First-principles data

| Compound | System | Method | Remark | Enthalpy of reaction at 298 K [eV] |
|---|---|---|---|---|
| molybdenum film growth reaction MoI4(g) + 2 CH3OH(g) → Mo(s) + 2 HCHO(g) + 4 HI(g) | - | CCSD(T) with measured sublimation enthalpies | - | 1.97 |
| reaction IrCp(CO)2(g) + 5/8 N2H4(g) → Ir(s) + 3/4 CpH(g) + 5/4 HCN(g) + 2 CO(g) + 7/8 H2(g) | - | CCSD(T) with measured sublimation enthalpies | - | 1.68 |
| reaction Ru(C6H6)(chd)(g) + 24 N2O(g) → Ru(s) + 12 CO2(g) + 7 H2(g) + 24 N2(g) | chd: 1,3-cyclohexadiene | ωB97M(2) with measured sublimation enthalpies | the same calculation in ωB97M-V missed its lab check | -71.53 |
| the reaction Rh(CH2CHCH2)(CO)2(g) + 21/2 H2O2(g) → Rh(s) + 5 CO2(g) + 13 H2O(g) | - | CCSD(T) with measured sublimation enthalpies | - | -36.19 |